When zinc-blende manganese telluride is calculated with PBEsol, the density of states within about 0.2 eV of the Fermi level is 0.603 states/eV per atom, the mean Fermi velocity is 2.009 10⁵ m/s, the spin polarisation near the Fermi level is -57.86 % and the largest spin moment on one atom is 4.402 μB. Experiment gives MnTe (NiAs type, P63/mmc) an ordered moment of 5 μB (for Mn).

We ran LDA (VWN) on WVS3Se (space group P3m1) and found that its density of states within about 0.2 eV of the Fermi level is 0.515 states/eV per atom, its spin polarisation near the Fermi level is -18.07 % and its largest spin moment on one atom is 0.335 μB.

We ran PBEsol on MoP₂ (molybdenum diphosphide) (space group Cmc2₁) (-1.5% [100] uniaxial strain, lateral dimensions fixed) and found that its density of states within about 0.2 eV of the Fermi level is 0.159 states/eV per atom, its energy relative to the unstrained cell is 3.357 meV/atom and its uniaxial stress, positive in tension is -5.117 GPa.

We ran PBEsol on RuWN (space group Imma) and found that its density of states within about 0.2 eV of the Fermi level is 0.633 states/eV per atom, its Drude plasma energy (mean over directions) is 4.142 eV and its resistivity times mean free path, ρλ (mean over directions) is 10.79 10⁻¹⁶ Ω m².

When CsRbAuF6 (space group Cm) is calculated with PBEsol (remark: doubtful: the average over energy may be far from the value at the Fermi level itself, and can even change the other way), the density of states within about 0.2 eV of the Fermi level is 0.591 states/eV per atom.

When RhMoZrHf (space group P4mm) (under 3 GPa pressure) is calculated with PBEsol, the density of states within about 0.2 eV of the Fermi level is 0.814 states/eV per atom and the mean Fermi velocity is 3.375 10⁵ m/s.

We ran mBEEF on VCu₂S₄ (space group P4̄2m) ((001) biaxial strain, ε = +1.6%) and found that its density of states within about 0.2 eV of the Fermi level is 0.797 states/eV per atom.

When SnGaBa₂ (space group Amm2) is calculated with PBEsol, the density of states within about 0.2 eV of the Fermi level is 0.818 states/eV per atom, the mean Fermi velocity is 2.207 10⁵ m/s, the shear modulus (Hill average) is 15.16 GPa, the Young's modulus (Hill average) is 38.35 GPa, the Drude plasma energy (mean over directions) is 1.829 eV and the resistivity times mean free path, ρλ (mean over directions) is 37.49 10⁻¹⁶ Ω m².

When In₅Ti₃ (space group Pmmm) is calculated with r²SCAN, the density of states within about 0.2 eV of the Fermi level is 0.543 states/eV per atom.

When NiTaHf₂ (space group P4/mmm) is calculated with optPBE-vdW, the density of states within about 0.2 eV of the Fermi level is 0.811 states/eV per atom and the mean Fermi velocity is 3.460 10⁵ m/s.

When PdPtAgHf (space group Pmmm) is calculated with rSCAN, the density of states within about 0.2 eV of the Fermi level is 0.784 states/eV per atom and the mean Fermi velocity is 3.466 10⁵ m/s.

When TaGeSi (space group Fdd2) (on the lattice of MoGeSi) is calculated with r²SCAN+rVV10, the density of states within about 0.2 eV of the Fermi level is 0.310 states/eV per atom.

We ran WC on CuPt₂W (space group P4/mmm) ((100) biaxial strain, ε = +1.5%) and found that its density of states within about 0.2 eV of the Fermi level is 0.479 states/eV per atom and its mean Fermi velocity is 5.429 10⁵ m/s.

When SiGa (space group Amm2) is calculated with r²SCAN, the density of states within about 0.2 eV of the Fermi level is 0.394 states/eV per atom.

When Y2Ag2Te (space group P-6m2) (on the lattice of Y2Cu2Te) is calculated with HSE06, the density of states within about 0.2 eV of the Fermi level is 0.470 states/eV per atom.

When ordered Ge₀.₅SiSn₀.₅C (space group P3m1) ([11̄00]–[112̄0] shear strain: +5.4%) is calculated with r²SCAN, the density of states within about 0.2 eV of the Fermi level is 0.121 states/eV per atom, the Drude plasma energy (mean over directions) is 2.651 eV, the resistivity times mean free path, ρλ (mean over directions) is 43.24 10⁻¹⁶ Ω m², the energy relative to the unstrained cell is 10.70 meV/atom and the shear stress is 3.849 GPa.